Formula, Space group, System, Theory, Remark, Result
near-interface N vacancy in SiO2/Si3N4, -, "layer: amorphous SiO2, distance from interface 1: 1.1 Å, bonded atoms: 3 Si", DFT (r2SCAN), one site in one model; the defect moves or rebonds away from this site; its rebonding leaves an atom further out short of a bond; not converged with the cell's size; the same calculation in HSE06 missed its lab check, U_eff (q = 0) 1.11 eV
"Zn-Ti co-doped h-BN-like AlN (8.33% Zn, 8.33% Ti of cation sites), constrained to be planar", -, "Al40Zn4Ti4N48 SQS supercell, one configuration, coherent with wurtzite (0001) at -1% biaxial strain", DFT (LDA), not checked against measurements, a lattice parameter 3.088 Å; c-axis lattice parameter 4.464 Å
"TS for the gas-phase reaction AlH(CH3)2 + (CH3)2NNH2 → AlH(CH3N(CH3)NH)(CH3) + CH4, a protolysis", -, reaction path with 2S+1 = 1, ωB97X-D3(BJ), -, length of the breaking Al–C bond 2.16 Å; Mayer bond order for the Al-C bond being cleaved 0.59; length of the breaking H–N bond 1.34 Å; Mayer bond order for the H-N bond being cleaved 0.37; forming Al–N bond length 1.93 Å; Mayer bond order of the forming Al-N bond 0.67
C on Si's site with added F near the interface of nitrided SiO2 on the polar faces of 4H-SiC, -, "0.7 Å into the 4H-SiC from interface 1, the Si face, (0001), of 4H-SiC against nitrided SiO2", DFT (r2SCAN), one site in one model; the same calculation in HSE06 missed its lab check, "ε(+1/-1) − E_VBM, 4H-SiC 1.13 eV"
the reaction HfNI2* → HfNI* + I* on Hf/N-terminated HfN(100), -, -, rev-vdW-DF2, this method missed its lab check, "intrinsic activation energy of the surface step, from the adsorbed reactant 0.73 eV"
AlV2C, P6_3/mmc, Sn-on-vanadium substitution, RPBE on r²SCAN geometries, not checked against measurements, "defect formation energy of dissolved Sn, chemical potentials fixed by bulk Sn and bulk V 4.30 eV"
fourth transition state in the aqueous cleavage of the Si-O bond of SiF3-OAl(OH)3⁻ (a cluster model of a silicate of Al) by HF2⁻, -, "3 further explicit waters, etchant at 1 mol/L, associative path; at this point: Si-O breaks", ωB97M-V/SMD//B3LYP-D4, continuum solvation is poor at so high a charge, WBI of the Si–O bond to the leaving group 0.07; IAO atomic charge at the Si centre 2.03 e; net atomic charge of the leaving O from IAO population analysis -0.96 e
amorphous indium-zinc oxide (1:2 In:Zn), -, "Zn atom (bonded to 5 O; 2.81 Å from the defect) at interstitial H (charge -1; as H on metal; nearest metals In at 1.9 Å, In at 2.0 Å, Zn at 2.8 Å, In at 2.9 Å and Zn at 3.1 Å)", DFT (r2SCAN), "not checked against measurements; a learned potential made the glass; usually not the lowest form at this charge; without the cell's charged background, about 0.2 eV higher per unit of positive charge; with the core hole its sign may differ", initial-state Zn 1s core-level binding energy shift relative to the Zn average in the defect-free film -0.61 eV; defect-induced initial-state shift in the Zn 1s binding energy of the same atom -0.05 eV
(110) CoF2, -, "reaction Co* + 2 F* → Co vacancy + CoF2(g) at a top Co atom (originally bonded to 5 F), 1.25 nm² supercell", rev-vdW-DF2//r²SCAN+rVV10, not checked against measurements; its electronic state is in doubt, etch product desorption energy 3.26 eV
"4H-SiC(0001), with one H on each top Si atom, after replacing 6.1 H per nm² by I", -, "reaction H(surface) + 1/2 I2(g) → I(surface) + 1/2 H2(g), 0.98 nm² cell", rev-vdW-DF2//r²SCAN+rVV10, r2SCAN+rVV10 missed its lab check on metals; on the hexagonally stacked one of this polytype's two terraces, mean ΔE_rxn from zero up to this coverage -0.44 eV
amorphous oxide with a metal composition of In:Ga:Zn = 2:3:1, -, "O atom (bonded to 1 In and 2 Ga; 3.72 Å from the defect) at interstitial H (charge +1; as a hydroxyl; nearest metals Ga at 2.4 Å, Ga at 2.5 Å, Ga at 3.2 Å, Ga at 3.2 Å and In at 3.5 Å)", DFT (r2SCAN), "not checked against measurements; a learned potential made the glass; includes a lasting rearrangement of the glass; without the cell's charged background, about 0.2 eV higher per unit of positive charge; with the core hole its sign may differ", initial-state O 1s core-level binding energy shift relative to the O average in the defect-free film 0.48 eV; defect-induced initial-state shift in the O 1s binding energy of the same atom 0.23 eV
monoclinic ZrO2, P2_1/c, "Ga-C pair (Ga_Zr–C_O), charge +1, at a 3-fold site of O, C1 symmetry, local vibrational mode: the highest of 2", RPBE at r²SCAN's lattice, "its lab check passed, but had no case like this; the structure may be metastable in r2SCAN", ν_harm 984 cm^-1
AlN(10-10) slab with a single H adsorbed on every top-layer N and a single NH2 on every top-layer Al, -, "band of the antisymmetric Si-C stretch of CH3 bonded to Si (mixed with the rock of CH3 bonded to Si; 2 modes per cell) at the reacting site after the step N-H* + SiMe3(NMe2) → N-SiMe3* + HNMe2, 0.9 nm² surface cell", r²SCAN+rVV10, the product may have lower forms, harmonic wavenumber of the lowest mode in the band 672 cm^-1; highest harmonic frequency in the band 689 cm^-1
amorphous gallium-zinc oxide (2:1 Ga:Zn), -, "O atom (bonded to 2 Ga and 1 Zn at 1.82 to 1.94 Å) (the higher in coupling of 2 such), defect-free, melt-quenched sample 3", LAK on r²SCAN geometries, such values missed their lab check; a learned potential made the glass, nuclear quadrupole coupling constant C_Q of ¹⁷O 5.43 MHz
hydrogen interstitial (H_i) in amorphous In-Zn oxide with In:Zn = 2:1, -, "model 6 (168 atoms/cell), Fermi level at E_C, reservoir ½H2", hybrid DFT (HSE06), "a learned potential made the glass; the activation energy is too high, to judge by measurements; corrected for the glass's own relaxation", "E_f + E_m (lowest formation energy, long-range migration barrier), q = +1 -0.28 eV"
the reaction CH3CH2I* → CH3CHI* + H* on W(110), -, -, r²SCAN+rVV10//rev-vdW-DF2, "the same calculation in rev-vdW-DF2 missed its lab check; the path may rise further; only an estimate, as no saddle converged; a reactant or product has no intact minimum; further bonds break past the saddle", "intrinsic activation energy of the surface step, from the adsorbed reactant 0.11 eV; E_a,app (from the gas-phase reactant) -1.45 eV"
clean Si0.5Ge0.5(100) p(2×2) with asymmetric dimers, -, "etch step PF3(g) → F (on 1 Si) + PF2 (on 1 Ge) (PF3 breaking its P-F bond), cell area 1.22 nm²", r²SCAN+rVV10, "its k-points omit Γ, so the gap may be too wide; one random arrangement of the alloy", highest occupied level of the slab relative to the vacuum level before reaction -5.29 eV; vacuum-aligned LUMO level of the starting slab -4.72 eV
the reaction CH3N(CH)CH3* → N(CH3)2* + CH* on Al-terminated D023-ZrAl3(110), -, -, optB88-vdW//rev-vdW-DF2, not checked against measurements, Δ_rE for separately adsorbed species -1.43 eV
Hf0.5Zr0.5O2 (polar orthorhombic Pca2₁) doped with Gd on 6.25% of the cation sublattice and charge-balanced by vacancies on 1.56% of O sites, -, "uniform switching with polar-spacer interchange, (001) film, ε_biax = +2%, one quasirandom Hf15Zr15Gd2O63 cell", DFT (LDA), the same calculation in r2SCAN+rVV10 missed its lab check; probably an upper bound; real films switch at far lower fields, "intrinsic coercive field for forward switching, from the steepest slope of the energy path 23.0 MV/cm; ideal coercive field from the steepest point of the switching energy profile, backward 24.3 MV/cm"
NO-covered Si/Ti-terminated Ti5Si3(0001), -, supercell area of 1.44 nm², rev-vdW-DF2, the program warned about an electronic state, surface work function at 0.7 adsorbates/nm² 4.64 eV; surface work function at 1.4 adsorbates/nm² 4.73 eV; mean atoms-in-molecules (Bader) net charge per adsorbate at 1.4 per square nanometre -1.47 e; surface work function at 4.2 adsorbates/nm² 5.61 eV; surface work function at 5.6 adsorbates/nm² 5.85 eV; mean atoms-in-molecules (Bader) net charge per adsorbate at 5.6 per square nanometre -1.59 e
C, Fd-3m, "Mg on C's site next to interstitial H, charge +1, spin 1, about C3v symmetry, nucleus: C with 4 C at 1.47 to 1.56 Å, 1.47 Å from the atom with the most spin, mean of 6 alike", r²SCAN on HSE06 geometries, -, Voronoi spin population of the atom 0.009 electrons
"hydrogenated amorphous carbon (a-C:H, 36 at.% H, C96H54 cell)", -, "reaction C-C + HBr → C-Br + H-C of one molecule with one C-C bond, selected typical bond: 1.58 Å, target C coordination: 2 H and 2 C, leaving C coordination: 1 H and 3 C, angles to the bond at the leaving atom: 101°, 106°, 113°", PBE0-D3(BJ) on r²SCAN+rVV10 geometries, "barely checked against measurements; the glass is a bond-switching model; probably about 0.2 eV too low, to judge by coupled cluster on molecules; the highest of 2 saddles", transition state energy E_TS (referenced to the free gas and pristine glass) 2.59 eV; activation energy relative to the molecule's lowest-energy state next to the bond 1.91 eV
ZnMgO2, Pmc2_1, "Bi-on-Zn substitution, ordered alloy, at the chemical-potential limit that minimizes the defect formation energy, μ_Bi = 0 eV and μ_Zn = -1.15 eV referenced to the elements", r²SCAN with HSE06 band edges + a hydrogenic model with r²SCAN's band mass, the host itself is unstable; the chemical potentials are unsure; not checked against measurements, charge-state 0 formation energy (E_F at the VB maximum) 2.53 eV
hydrolytic cleavage of the Si-C bond in aqueous Si(OH)3-CH3 (a cluster representing a low-k OSG dielectric), -, "dissociative (D) path, 6 added explicit waters, pure H2O", ωB97M-V/SMD//B3LYP-D4, this method missed its lab check, "reactant-complex free energy at 25 °C, referenced to the free reactants 9.7 kJ mol⁻¹; Gibbs energy of the first transition state relative to the separated reactants (Si-C breaks and 3 H transfers, 25 °C) 197.7 kJ/mol; relative Gibbs free energy of the intermediate at 25 °C (bond broken and not replaced, separated reactants = 0) 117.9 kJ mol⁻¹; Gibbs free energy change from the separated reactants to the product complex at 25 °C -76.6 kJ mol⁻¹"